Formula  Symmetry  Theory  Result  experimental value
TiO2  P6_3/mmc  PBEsol  density 1.822 g/cm³; mean distance to the nearest neighbour 1.808 Å; lattice constant a 5.907 Å; lattice constant c 9.632 Å; mean distance from the Ti site to its 4 nearest neighbours 1.808 Å  TiO2 (phase not stated): density 4.2 g/cm³ (300 K)
Se  C2/m  PBE+D3(BJ)  density 5.974 g/cm³; mean distance to the nearest neighbour 2.666 Å; lattice constant a 6.728 Å; lattice constant b 3.792 Å; lattice constant c 5.164 Å; β of the conventional cell 91.23 °  Se (phase not stated): density 4.81 g/cm³ (printed as specific gravity)